Compound; Space group; System; Functional; Remark; Result; experimental value
CsRbPdBr6; F-43m; -; DFT-r2SCAN; -; "ρ 4.453 g cm⁻³; mean distance to the closest neighbouring atom 2.776 Å; a 10.62 Å; average nearest-neighbor distance for bromine atoms 2.495 Å"; -
LiBC5(010) surface; Amm2; 7.6 Å film; DFT-PBE; -; valence band maximum below the vacuum level 5.27 eV; -
Ru2NiAl3; Cmmm; Fe substituting for Ru, 12.5% Fe; DFT-PBE; doubtful; electronic DOS in a window of about ±0.4 eV centered on the Fermi energy 0.357 states/eV per atom; -
YCI; -; N substituting for C in a sheet, 25% N; DFT (LDA); doubtful; electron work function 4.49 eV; -
SbVN2Cl2; R3m; 2D sheet, 1 layer; PBE+D3(BJ); -; "electronic DOS in a window of about ±0.2 eV centered on the Fermi energy 0.409 states/eV per atom; spin polarization near E_F 21.97 %; maximum atom-resolved spin moment 0.408 μB"; -
AlIn2GaAs2Sb2; Pmm2; -; PBE+D3(BJ); doubtful: it includes the strain energy of another functional's geometry; ΔH_f -0.13 eV per atom; -
Ni3Sn4(110) surface; C2/m; 3.8 Å film; DFT-PBEsol; -; theoretical electronic band gap 0.00 eV; bulk Ni3Sn4 (C2/m): band gap 0 eV (metallic, no gap)
molybdenum; -; (111) surface slab, about 13 Å thick, with In for the outermost Mo; PW91; -; electron work function 4.41 eV; -
BiSbSe3; -; 2D sheet; DFT (LDA); -; valence band maximum below the vacuum level 5.89 eV; -
NaSrIn3P4; P-43m; Hg substituting for Na, 1 in 4; DFT-PBE; -; "a 6.374 Å; avg. dopant–NN distance (4 neighbors) 2.576 Å; ΔV/V (per-atom volumes) 1.399 %"; -
LiRh(11-20) surface; P-6m2; 7.9 Å film; DFT-PBEsol; -; "mean distance to the closest neighbouring atom 2.559 Å; distance between the top and bottom atomic planes of the slab 7.179 Å; minimum atomic pair distance r_min 2.484 Å"; -
rutile-type rhodium(IV) oxide; -; Al substituting for Rh, 1 in 8; PET-MAD-S 1.6 (machine-learned potential); -; substitution energy E_sub -4.99 eV; -